First-principles data

Compound & Method & Remark & Surface reaction energy ΔE, each adsorbate in its own cell [eV] \\
\hline
the reaction CHC* → CH* + C* on Ir(100) & optB88-vdW//rev-vdW-DF2 & not checked against measurements & -0.47 \\